DFT results

1. the reaction Ru(CH2CHCHCH2)(PhEt)* + O* → Ru(cyclo[C(CHCH3)CHCHCHCHCH])(CH2CHCHCH2)* + OH* on Ru(10-11), PhEt: ethylbenzene: optB88-vdW//rev-vdW-DF2 (remark: the same calculation in rev-vdW-DF2 missed its lab check; the barrier may be far too high, as the path may not begin at the reactant's lowest pose) activation barrier from the separately adsorbed reactants 1.55 eV
2. decomposition of surface-bound CN into carbon and N adatoms on Rh(211): harmonic transition-state theory on r2SCAN+rVV10//rev-vdW-DF2 (remark: the same calculation in rev-vdW-DF2 missed its lab check on barriers; the slab's lower magnetic state isn't used) log10 of the forward rate constant in s⁻¹ (200 °C) -4.7, log10 of the forward rate constant in s⁻¹ (300 °C) -1.6, log10 of the forward rate constant in s⁻¹ (400 °C) 0.6, log10 of the backward rate constant in s⁻¹ (300 °C, per site at unit coverages) -2.9
3. InF$_{3}$(01$\bar{1}$2) slab, reaction In(acac)* + F* + Sn(acac)2(g) → In(acac)2* + SnF(acac)(g) at a top In atom (originally bonded to 6 F), in-plane supercell area: 1.17 nm2: rev-vdW-DF2//r2SCAN+rVV10 (remark: not checked against measurements; a state may be metastable; crowded by its periodic images) reaction energy of the ligand's uptake -0.13 eV
4. Al(CH3)2F adsorbed on Mo(111): detailed balance with unit sticking on optB88-vdW//rev-vdW-DF2 (remark: the same calculation in rev-vdW-DF2 missed its lab check on binding energies) log10 of the desorption rate constant in s⁻¹ (200 °C) -11.8, log10 of the desorption rate constant in s⁻¹ (300 °C) -6.5, log10 of the desorption rate constant in s⁻¹ (400 °C) -2.8
5. alpha-aluminum oxide (R$\bar{3}$c, no. 167), substitutional N impurity at the O site neighboring a substitutional C impurity at the O site, charge +3, atom: N with 1 C at 1.29 Å and 3 Al at 1.93 to 2.15 Å, part of the defect: r2SCAN ΔSCF (remark: such values missed their lab check) core-level N 1s binding-energy shift (relative to N on O's site at charge -1) 5.48 eV, initial-state part of the N 1s shift (relative to N on O's site at charge -1) 5.80 eV, final-state (screening) part of the N 1s shift (relative to N on O's site at charge -1) -0.32 eV
6. Si(100)-2×1 fully covered by Br-Si-Si-Br dimers, one impact of a neutral 35 eV Ar atom, incident along the normal, aimed at a point 0.1 Å from the highest Si atom, on a line that passes 0.77 Å from Br 2.1 Å above the top and 0.10 Å from Si at the top, slab at 0 K: r2SCAN molecular dynamics (remark: not checked against measurements; a longer run might end differently; one trajectory, not a mean) number of the slab's bonds left broken (between the atoms that remain, after relaxing) 3, number of new bonds in the slab (between the atoms that remain, after relaxing) 3
7. oxygen vacancy (V_O) close to the interface between amorphous SiO$_{2}$ and amorphous InGaZnO$_{4}$ (model 2), depth in a-SiO$_{2}$ = 5.7 Å, relative to interface 2: r²SCAN (remark: one site in one model; one charge is only metastable; the same calculation in HSE06 missed its lab check) transition level above valence band of amorphous InGaZnO4 (+2/+1) 1.81 eV, transition level above valence band of amorphous InGaZnO4 (+2/0) 1.75 eV, transition level above valence band of amorphous InGaZnO4 (+1/0) 1.70 eV
8. aqueous cleavage of the Si-O bond of SiH-O at a corner of the cage Si4O6, whose other corners bear H (a cluster model of hydrogen silsesquioxane) by HF2⁻, associative pathway, 3 additional explicit waters, etchant concentration 1 mol/L: ωB97M-V/C-PCM//B3LYP-D4 (remark: this method missed its lab check) Gibbs energy of the reactant complex relative to the separated reactants (25 °C) 34.3 kJ/mol, Gibbs energy of the intermediate relative to the separated reactants (adduct, 25 °C) 7.7 kJ/mol, Gibbs energy of the second transition state relative to the separated reactants (Si-O breaks, 25 °C) 14.2 kJ/mol, Gibbs energy of the product complex relative to the separated reactants (25 °C) -69.2 kJ/mol